First-principles data

compound, space group, method, DOS near EF (about ±0.4 eV) [states/eV per atom]
AuNi4S8, F-43m, r²SCAN, 0.516